First-principles data

We ran r²SCAN on Mg3Ni2Sc2 [Cmmm] and found that its electrons per atom (filled shells, Sc 3d) is 2.0, its band centre from the Fermi level (filled shells, Sc 3d) is -1.97 eV, its electrons per atom (filled shells, Ni 3d) is 8.9 and its band centre from the Fermi level (filled shells, Ni 3d) is -2.07 eV.
We ran r²SCAN on AgCaPt [Cmcm] and found that its electrons per atom (filled shells, Pt 5d) is 9.5, its band centre from the Fermi level (filled shells, Pt 5d) is -2.55 eV, its electrons per atom (filled shells, Ag 4d) is 9.9 and its band centre from the Fermi level (filled shells, Ag 4d) is -4.93 eV.
We ran r²SCAN on BeSe2Zn [R3m] and found that its electrons per atom (filled shells, Zn 3d) is 10, its band centre from the valence band top (filled shells, Zn 3d) is -6.54 eV, its electrons per atom (filled shells, Se 4p) is 4.8 and its band centre from the valence band top (filled shells, Se 4p) is -2.82 eV.
When HgRu2O6 [P-31m] is calculated with r²SCAN, the electrons per atom (filled shells, Hg 5d) is 9.9, the band centre from the valence band top (filled shells, Hg 5d) is -5.67 eV, the electrons per atom (filled shells, Ru 4d) is 5.6, the band centre from the valence band top (filled shells, Ru 4d) is -4.53 eV, the electrons per atom (filled shells, O 2p) is 4.8 and the band centre from the valence band top (filled shells, O 2p) is -3.95 eV.
We ran r²SCAN on Sr2Rh3PdGe4 [P-4m2] and found that its electrons per atom (filled shells, Ge 4p) is 2.9 and its band centre from the Fermi level (filled shells, Ge 4p) is -3.32 eV.
We ran r²SCAN on AgPd2Pt3 [P-3m1] and found that its electrons per atom (filled shells, Pd 4d) is 9.2, its band centre from the Fermi level (filled shells, Pd 4d) is -2.62 eV, its electrons per atom (filled shells, Pt 5d) is 9.0, its band centre from the Fermi level (filled shells, Pt 5d) is -3.09 eV, its electrons per atom (filled shells, Ag 4d) is 9.8 and its band centre from the Fermi level (filled shells, Ag 4d) is -4.49 eV.
We ran r²SCAN on Ge2HfPt4Sc [Amm2] and found that its electrons per atom (filled shells, Sc 3d) is 1.8, its band centre from the Fermi level (filled shells, Sc 3d) is -2.81 eV, its electrons per atom (filled shells, Hf 5d) is 2.9, its band centre from the Fermi level (filled shells, Hf 5d) is -3.43 eV, its electrons per atom (filled shells, Pt 5d) is 8.9 and its band centre from the Fermi level (filled shells, Pt 5d) is -4.10 eV.
When Ga9Sc2Zr [P4/mmm] is calculated with r²SCAN, the electrons per atom (filled shells, Sc 3d) is 2.1, the band centre from the Fermi level (filled shells, Sc 3d) is -2.37 eV, the electrons per atom (filled shells, Zr 4d) is 3.3, the band centre from the Fermi level (filled shells, Zr 4d) is -2.80 eV, the electrons per atom (filled shells, Ga 4s) is 1.1 and the band centre from the Fermi level (filled shells, Ga 4s) is -6.56 eV.
We ran r2SCAN+rVV10 on AgBr4LiPb [Imma] and found that its electrons per atom (filled shells, Ag 4d) is 9.9, its band centre from the valence band top (filled shells, Ag 4d) is -2.05 eV, its electrons per atom (filled shells, Pb 6s) is 2.0, its band centre from the valence band top (filled shells, Pb 6s) is -6.53 eV, its electrons per atom (filled shells, Pb 6p) is 1.4 and its electrons per atom (filled shells, Br 4p) is 5.5.
When AuMn3Pd2 [P4/mmm] is calculated with r²SCAN, the electrons per atom (filled shells, Mn 3d) is 5.4, the band centre from the Fermi level (filled shells, Mn 3d) is -3.76 eV, the electrons per atom (filled shells, Pd 4d) is 9.4, the band centre from the Fermi level (filled shells, Pd 4d) is -3.70 eV, the electrons per atom (filled shells, Au 5d) is 9.7 and the band centre from the Fermi level (filled shells, Au 5d) is -5.25 eV.
When C14H18I2N2 [P21/c] is calculated with r2SCAN+rVV10, the electrons per atom (filled shells, C 2p) is 2.7, the band centre from the valence band top (filled shells, C 2p) is -5.69 eV, the electrons per atom (filled shells, H 1s) is 0.7, the band centre from the valence band top (filled shells, H 1s) is -6.10 eV, the electrons per atom (filled shells, N 2p) is 2.6 and the band centre from the valence band top (filled shells, N 2p) is -6.69 eV.
We ran r²SCAN on AlLa2Pd3Zn4 [P-4m2] and found that its electrons per atom (filled shells, Zn 3d) is 10, its band centre from the Fermi level (filled shells, Zn 3d) is -7.40 eV, its electrons per atom (filled shells, Al 3p) is 2.7 and its band centre from the Fermi level (filled shells, Al 3p) is -2.64 eV.
When BiCdK2SbSr [Pmc21] is calculated with r2SCAN+rVV10, the electrons per atom (filled shells, Bi 6p) is 4.7, the band centre from the valence band top (filled shells, Bi 6p) is -1.31 eV, the electrons per atom (filled shells, Sb 5s) is 1.8, the band centre from the valence band top (filled shells, Sb 5s) is -8.51 eV, the electrons per atom (filled shells, Sb 5p) is 4.8 and the band centre from the valence band top (filled shells, Sb 5p) is -1.46 eV.
We ran r²SCAN on CsHgIrF6 [P312] and found that its electrons per atom (filled shells, F 2p) is 5.6 and its band centre from the valence band top (filled shells, F 2p) is -5.00 eV.
We ran r²SCAN on Al9Ca2Sr [R-3m] and found that its electrons per atom (filled shells, Al 3p) is 2.4 and its band centre from the Fermi level (filled shells, Al 3p) is -3.28 eV.
We ran r2SCAN+rVV10 on C22H16Cd3N30S6 [P-1] and found that its electrons per atom (filled shells, Cd 4d) is 10, its band centre from the valence band top (filled shells, Cd 4d) is -7.15 eV, its electrons per atom (filled shells, C 2p) is 2.3, its band centre from the valence band top (filled shells, C 2p) is -5.53 eV, its electrons per atom (filled shells, N 2p) is 3.2 and its band centre from the valence band top (filled shells, N 2p) is -4.48 eV.
We ran r2SCAN+rVV10 on C11H11NO6 [P-1] and found that its electrons per atom (filled shells, N 2p) is 2.0 and its band centre from the valence band top (filled shells, N 2p) is -7.36 eV.
When LaZn3 [Cmcm] is calculated with r²SCAN, the electrons per atom (filled shells, La 5d) is 3.1, the band centre from the Fermi level (filled shells, La 5d) is -1.94 eV, the electrons per atom (filled shells, La 4f) is 0.2, the band centre from the Fermi level (filled shells, La 4f) is -1.20 eV, the electrons per atom (filled shells, Zn 3d) is 10 and the band centre from the Fermi level (filled shells, Zn 3d) is -7.25 eV.
We ran r²SCAN on AuCuSc2 [Fm-3m] and found that its electrons per atom (filled shells, Sc 3d) is 1.9, its band centre from the Fermi level (filled shells, Sc 3d) is -2.18 eV, its electrons per atom (filled shells, Cu 3d) is 9.7, its band centre from the Fermi level (filled shells, Cu 3d) is -3.14 eV, its electrons per atom (filled shells, Au 5d) is 9.5 and its band centre from the Fermi level (filled shells, Au 5d) is -5.45 eV.
When RaS2Zn [Cmcm] is calculated with r2SCAN+rVV10, the electrons per atom (filled shells, Zn 3d) is 10, the band centre from the valence band top (filled shells, Zn 3d) is -6.32 eV, the electrons per atom (filled shells, S 3p) is 5.4 and the band centre from the valence band top (filled shells, S 3p) is -1.87 eV.
We ran r²SCAN on BrNNd2O [P3m1] and found that its electrons per atom (filled shells, Br 4p) is 5.4 and its band centre from the valence band top (filled shells, Br 4p) is -3.35 eV.
When C6H8FNO2 [P41] is calculated with r2SCAN+rVV10, the electrons per atom (filled shells, N 2p) is 3.8, the band centre from the valence band top (filled shells, N 2p) is -3.19 eV, the electrons per atom (filled shells, F 2p) is 5.3 and the band centre from the valence band top (filled shells, F 2p) is -4.74 eV.
When Zr4C2BiS [P-6m2] is calculated with r²SCAN, the electrons per atom (filled shells, Zr 4d) is 3.0, the band centre from the Fermi level (filled shells, Zr 4d) is -3.23 eV, the electrons per atom (filled shells, C 2p) is 3.3, the band centre from the Fermi level (filled shells, C 2p) is -3.53 eV, the electrons per atom (filled shells, Bi 6s) is 1.7 and the band centre from the Fermi level (filled shells, Bi 6s) is -11.69 eV.
When BiFe6Y12 [Im-3] is calculated with r²SCAN, the electrons per atom (filled shells, Bi 6p) is 3.9 and the band centre from the Fermi level (filled shells, Bi 6p) is -3.05 eV.
We ran r²SCAN on B2Cr2Ir [Immm] and found that its electrons per atom (filled shells, Cr 3d) is 4.9, its band centre from the Fermi level (filled shells, Cr 3d) is -2.44 eV, its electrons per atom (filled shells, Ir 5d) is 7.8, its band centre from the Fermi level (filled shells, Ir 5d) is -4.12 eV, its electrons per atom (filled shells, B 2p) is 2.7 and its band centre from the Fermi level (filled shells, B 2p) is -4.78 eV.
We ran r²SCAN on BaGe2Ru [P21/m] and found that its electrons per atom (filled shells, Ge 4p) is 3.0 and its band centre from the Fermi level (filled shells, Ge 4p) is -2.60 eV.
When CrNb2Pd9 [P4/mmm] is calculated with r²SCAN, the electrons per atom (filled shells, Nb 4d) is 4.0, the band centre from the Fermi level (filled shells, Nb 4d) is -3.61 eV, the electrons per atom (filled shells, Cr 3d) is 4.9, the band centre from the Fermi level (filled shells, Cr 3d) is -1.44 eV, the electrons per atom (filled shells, Pd 4d) is 9.2 and the band centre from the Fermi level (filled shells, Pd 4d) is -3.61 eV.
When AmCs2Nb2O7 [Cmcm] is calculated with r²SCAN, the electrons per atom (filled shells, Nb 4d) is 2.6, the band centre from the Fermi level (filled shells, Nb 4d) is -6.22 eV, the electrons per atom (filled shells, O 2p) is 4.9 and the band centre from the Fermi level (filled shells, O 2p) is -5.01 eV.
We ran r2SCAN+rVV10 on C11H19Cl2NO3RuS2 [P-1] and found that its electrons per atom (filled shells, Cl 3p) is 5.6 and its band centre from the valence band top (filled shells, Cl 3p) is -2.38 eV.
When CsK2O2Pt [Pnnm] is calculated with r2SCAN+rVV10, the electrons per atom (filled shells, O 2p) is 5.1 and the band centre from the valence band top (filled shells, O 2p) is -3.34 eV.
We ran r2SCAN+rVV10 on BaGaN [Pmma] and found that its electrons per atom (filled shells, Ba 5p) is 5.9, its band centre from the Fermi level (filled shells, Ba 5p) is -12.66 eV, its electrons per atom (filled shells, Ga 4s) is 1.3, its band centre from the Fermi level (filled shells, Ga 4s) is -5.27 eV, its electrons per atom (filled shells, Ga 4p) is 1.6 and its band centre from the Fermi level (filled shells, Ga 4p) is -1.94 eV.
We ran r²SCAN on MoTaVW [F-43m] and found that its electrons per atom (filled shells, Mo 4d) is 5.3 and its band centre from the Fermi level (filled shells, Mo 4d) is -2.39 eV.